First-principles data

Formula	Symmetry	System	Theory	Remark	Calculated gap between filled and empty levels [eV]
triclinic Mg$_2$Zn$_6$S$_2$Te$_5$I	P1	close pair	HSE06	-	1.644
rhombohedral Ge$_{11}$Si$_5$	R3m	substitutional aluminum on the germanium site (site 8 of 11), 9.09% Al	GFN1-xTB (tight binding)	-	0.000
rhombohedral Bi2Se3	R-3m	Na substituting for Bi, 1 in 14	DD-r2SCANH	doubtful: the k-mesh, or the interpolation on it, may be too coarse	0.110
orthorhombic Hg$_3$Zn$_3$Se$_2$Te$_4$	Pmm2	-	PBEsol	-	0.000
orthorhombic In$_5$GaP$_2$Sb$_4$	Pmm2	substitutional magnesium on the indium site (site 4 of 5), 1 in 10	rMS-RPBEl	-	0.000
monoclinic Cd$_3$ZnS$_3$Te	Cm	substitutional copper on the zinc site, 1 in 4	r²SCAN	-	0.000
trigonal Mg$_2$Zn$_2$S$_3$Te	P3m1	neutral fluorine at an interstitial site, 32-atom cell	PBE0	-	0.000
monoclinic Sn$_4$SeTe$_3$	P2/c	substitutional antimony on the selenium site, 1 in 4	TM	-	0.000